{"compound": "RbNaH2", "space_group": "P4/mmm, no. 123", "method": "GGA-PBE", "remark": "doubtful: the cell and its end members may not have kept one structure", "mixing enthalpy with respect to Fm-3m NaH and Fm-3m RbH [meV per atom]": 101.7}